an As vacancy in the interface region of Al₂O₃ on As-terminated In₀.₅Ga₀.₅As(001) (6.8 Å from interface 1 toward the In₀.₅Ga₀.₅As bulk, top As-terminated (001) In₀.₅Ga₀.₅As/Al₂O₃ boundary, bonds to 2 Ga + 2 In) was studied in HSE06 (remark: one site in one model; one charge is only metastable; includes a wider rearrangement of the stack; this method missed its lab check), where its trap energy ET − EV for the -1/-2 transition, with respect to the In₀.₅Ga₀.₅As valence band equals 1.10 eV, its E_CBM(In₀.₅Ga₀.₅As) − ε(-1/-2) equals -0.58 eV, its Fermi level above the amorphous Al₂O₃ VBM at which charge states -1 and -2 have equal formation energy equals 5.16 eV and its Ec − E(-1/-2), amorphous Al₂O₃ equals 0.28 eV.